| Crystal | Space group | Method | ΔH_f [eV/atom] |
|---|---|---|---|
| Cl4Cs2Si | #62 | r²SCAN+rVV10 | -1.76 |